Computed values

KCaIrH6 (P3m1); r2SCAN meta-GGA; total magnetic moment per atom: 0.00 μB per atom
B3O6Y (C2); r2SCAN meta-GGA; total magnetic moment per atom: 0.00 μB per atom